DFT results

A Ni substitutional on Al in zinc-blende AlAs (neutral, 3 unpaired electrons) was studied in r2SCAN meta-GGA, where its on-site force constant of Ni (softest direction) equals 8.5 eV/Å², its on-site force constant of Ni (intermediate direction) equals 8.6 eV/Å² and its on-site force constant of Ni (stiffest direction) equals 8.6 eV/Å².